Simulation summary

* orthorhombic ordered InAs₀.₅P₀.₅ in Pna2₁, no. 33: Boltzmann equation in r2SCAN off-diagonal share of the lattice thermal conductivity at room temperature from r2SCAN Boltzmann transport 0.31 %, anisotropy factor κ_lat(max)/κ_lat(min) at room temperature from the BTE with the r2SCAN meta-GGA 1.13, smallest principal value of the lattice thermal conductivity tensor at room temperature from the Boltzmann transport equation with r²SCAN 32.93 W/mK, average frequency-normalised phonon broadening at room temperature at the r2SCAN level 0.9 %, average κ_L at room temperature (BTE, r2SCAN) 35.47 W/mK